First-principles data

Crystal & Space group & Case & Method & Remark & ⟨d(C–Si)⟩ (defect C, 3 neighbors, 64-site cell, 1 k-point) [Å] \\
\hline
diamond cubic Si & Fd-3m & C on Si's site next to interstitial Cr, charge 0, Cs symmetry & RPBE at r2SCAN's lattice & further local modes may be missing & 1.955 \\